crystal & system & theory & remark & result \\
\hline
pristine RuAl (110) facet & C atom (bonded to H and 2 C, and to Ru of the surface) of intact adsorbed acetylacetone (enol), surface coverage 1.00 nm⁻² & r2SCAN on r2SCAN+rVV10 geometries & - & Bader charge on C in the ground state -0.03 e; Bader charge of C with the core hole (hole charge included) -1.21 e; number of electrons gained by the adsorbate on core-hole formation from Bader analysis, which overestimates the charge transfer 0.79 \\
Mo(110) with half a monolayer of O adsorbed at three-fold hollows in a (2×1) pattern & C atom (in C5HF6O2; bonded to 3 F and C; one of 2 alike) of reacted hexafluoroacetylacetone (enol) (split into C5HF6O2 (on Mo) and H (on O)), surface coverage 0.89 nm⁻² & r2SCAN on r2SCAN+rVV10 geometries & other products may be lower & Bader charge on C in the ground state 1.80 e; Bader charge of C with the core hole (hole charge included) 0.76 e; number of electrons gained by the adsorbate on core-hole formation from Bader analysis, which overestimates the charge transfer 0.74 \\
pristine TiN (100) facet & C atom (in C2H6N; bonded to 3 H and N; one of 2 alike) of reacted Sn(NMe2)4 (split into C6H18N3Sn (on Ti) and C2H6N (on Ti)), surface coverage 0.86 nm⁻² & r2SCAN on r2SCAN+rVV10 geometries & other products may be lower & Bader charge on C in the ground state 0.38 e; Bader charge of C with the core hole (hole charge included) -0.77 e; number of electrons gained by the adsorbate on core-hole formation from Bader analysis, which overestimates the charge transfer 0.51; initial-state C 1s CLS range over like atoms (max − min) 0.07 eV \\
α-cristobalite SiO2(101) with 4.9 single silanols per nm² & C atom (bonded to 3 H and C; one of 2 alike) of intact adsorbed AlMe2(OiPr), coverage 0.61 per nm² & r2SCAN on r2SCAN+rVV10 geometries & - & Bader charge on C in the ground state 0.06 e; Bader charge of C with the core hole (hole charge included) -1.12 e; number of electrons gained by the adsorbate on core-hole formation from Bader analysis, which overestimates the charge transfer 0.05; initial-state C 1s CLS range over like atoms (max − min) 0.22 eV \\
dimerized Si(100) (2×1) with a monolayer of H, one on each dimer atom & C atom (in C11H21O2; bonded to 2 C and O) of reacted 2,2,6,6-tetramethyl-3,5-heptanedione (enol) (turned into C11H21O2 (with H from the slab, on Si)), surface coverage 0.42 nm⁻² & r2SCAN on r2SCAN+rVV10 geometries & other products may be lower & Bader charge on C in the ground state 0.34 e; Bader charge of C with the core hole (hole charge included) -0.60 e; number of electrons gained by the adsorbate on core-hole formation from Bader analysis, which overestimates the charge transfer 0.11 \\
hydroxylated (-111) surface of monoclinic HfO$_{2}$ with 2.3 terminal and 2.3 bridging OH groups per nm² & C atom (bonded to 3 H and Al) of intact adsorbed AlMe2(OiPr), surface coverage 0.76 nm⁻² & r2SCAN on r2SCAN+rVV10 geometries & - & Bader charge on C in the ground state -0.64 e; Bader charge of C with the core hole (hole charge included) -1.30 e; number of electrons gained by the adsorbate on core-hole formation from Bader analysis, which overestimates the charge transfer 0.14 \\
4H-SiC & Zr on the Si site, 4H structure, charge state 0, at the silicon site coordinated by 4 carbon atoms at 1.88 to 1.89 Å & r²SCAN & - & average net Bader charge of 4 carbon atoms at a distance of 2.1 Å from the defect centre -2.58 e; Bader partial charge q on one carbon atom lying 3.0 Å from the defect center -2.71 e; average net Bader charge of 9 silicon atoms at a distance of 3.1 Å from the defect centre 2.75 e; Bader partial charge q on one silicon atom lying 3.2 Å from the defect center 2.73 e; average net Bader charge of 2 carbon atoms at a distance of 3.6 Å from the defect centre -2.73 e; Bader partial charge q on one silicon atom lying 4.9 Å from the defect center 2.72 e \\
O(2×2)/Ru(0001) surface with hcp-site O at 1/4 ML coverage & C atom (bonded to 3 H and Si; one of 3 alike) of intact adsorbed SiMe3F, surface coverage 0.99 nm⁻² & r2SCAN on r2SCAN+rVV10 geometries & the hole is probably overscreened in this small cell & Bader charge of C with the core hole (hole charge included) -1.44 e; number of electrons gained by the adsorbate on core-hole formation from Bader analysis, which overestimates the charge transfer 0.19 \\
amorphous Al2O3 with 7.2 F per nm² & C atom (bonded to 2 H, O and C) of intact adsorbed EtOH, coverage 0.90 per nm² & r2SCAN on r2SCAN+rVV10 geometries & one small patch, and a learned potential made the glass; the surface is metastable, as it has a lower form & Bader charge on C in the ground state 0.39 e; Bader charge of C with the core hole (hole charge included) -0.60 e; number of electrons gained by the adsorbate on core-hole formation from Bader analysis, which overestimates the charge transfer 0.09 \\
bare Ir(111) & C atom (in C6H18HfN3; bonded to 3 H and N; C-N 1.45 Å) of the adsorbed product of the step Hf(NMe2)4 → Hf(NMe2)3* + NMe2*, coverage 0.98 per nm² & r2SCAN on r2SCAN+rVV10 geometries & the product may have lower forms & Bader charge on C in the ground state 0.39 e \\
β-Si$_{3}$N$_{4}$ (0001) facet functionalized with NH$_{2}$ at 6.0/nm² and NH at 6.0/nm² & C atom (in C9H24HfN3; bonded to 3 H and N; C-N 1.46 Å; one of 2 alike) of the adsorbed product of the step N-H* + Hf(NEtMe)4 → N-Hf(NEtMe)3* + HNEtMe, surface coverage 0.67 nm⁻² & r2SCAN on r2SCAN+rVV10 geometries & the product may have lower forms & Bader charge on C in the ground state 0.34 e; Bader charge of C with the core hole (hole charge included) -0.78 e; number of electrons gained by the adsorbate on core-hole formation from Bader analysis, which overestimates the charge transfer 0.12 \\